DFT results

r2SCAN run on MgTi4N5 [Immm], (010) surface, 8.4 Å film finished: density of states within about 0.2 eV of the Fermi energy = 0.302 states/eV per atom
PBEsol run on MgPd5Ag4 [P4/mmm], (110) surface, 8.9 Å film finished: density of states within about 0.2 eV of the Fermi energy = 0.426 states/eV per atom
r2SCAN run on Rh-Ni compound Rh2Ni3, thin film exposing the (0001) face, roughly 10 Å in thickness, a {111} face of the cubic parent, outermost nickel substituted with cobalt finished: density of states within about 0.2 eV of the Fermi energy = 0.762 states/eV per atom, DOS spin polarization near EF = -52.04 %, maximum local spin moment = 2.181 μ_B
HSE06 run on orthorhombic Au-Cu compound Au5Cu(100) [Cmmm], film thickness 9.8 Å (remark: doubtful) finished: density of states within about 0.2 eV of the Fermi energy = 0.261 states/eV per atom
vdW-DF3-opt1 run on Ca-Mg-Pt-Al compound CaMgPt2Al, thin film exposing the (100) face, thickness: approx. 10 Å (remark: doubtful) finished: density of states within about 0.2 eV of the Fermi energy = 0.397 states/eV per atom
N12 run on TiMo6 [Fmmm] finished: density of states within about 0.2 eV of the Fermi energy = 0.740 states/eV per atom
vdW-DF-cx run on monoclinic Sr2Ga2Ge (strontium gallium germanide) [C2/m], (001) face, film thickness 10.5 Å finished: density of states within about 0.2 eV of the Fermi energy = 0.441 states/eV per atom
AM05 run on monoclinic O4Sc4Se4Ti(001) [C2/m], film thickness 16.2 Å finished: density of states within about 0.2 eV of the Fermi energy = 0.084 states/eV per atom
r2SCAN run on CmO2 [Fm-3m] (remark: doubtful) finished: density of states within about 0.2 eV of the Fermi energy = 0.579 states/eV per atom, mean carrier speed at the Fermi energy = 2.053 10⁵ m/s, DOS spin polarization near EF = 100 %
HSE06 run on tetragonal SrPd2Si2 (strontium palladium silicide) [I4/mmm], (100) face, film thickness 4.3 Å (remark: doubtful) finished: density of states within about 0.2 eV of the Fermi energy = 0.501 states/eV per atom
HSE06 run on orthorhombic Rh-Ni compound Rh3Ni(110) [Pmmm], film thickness 4.3 Å finished: density of states within about 0.2 eV of the Fermi energy = 0.463 states/eV per atom, DOS spin polarization near EF = -40.84 %, maximum local spin moment = 1.385 μ_B
HSE12 run on YRh2Zn2 [P4/mbm], (100) surface, 18.0 Å film finished: density of states within about 0.2 eV of the Fermi energy = 0.256 states/eV per atom
HSE06 run on Cu2SiTe3 [Imm2], (100) surface, 6.3 Å film finished: density of states within about 0.2 eV of the Fermi energy = 0.676 states/eV per atom
LDA run on BaZrPd2Sb2 [P-3m1], (10-10) surface, 11.8 Å film finished: density of states within about 0.2 eV of the Fermi energy = 0.520 states/eV per atom
r2SCAN+D3(BJ)-ATM run on ScPdCu [Cmcm], (100) surface, 4.2 Å film finished: density of states within about 0.2 eV of the Fermi energy = 0.671 states/eV per atom
LDA run on 1T-SSeTi, freestanding sheet, 2-layer-thick film (remark: doubtful: the k-mesh, or the interpolation on it, may be too coarse) finished: density of states within about 0.2 eV of the Fermi energy = 0.278 states/eV per atom